Calculated properties

r2SCAN gives Au3In2Sb in C2/m, No. 12 a lattice constant a of 7.475 Å, a lattice constant b of 13.04 Å and a lattice constant c of 5.605 Å.
r2SCAN gives HgB2SnO6 in R-3, No. 148 a lattice constant a of 4.896 Å and a lattice constant c of 15.96 Å.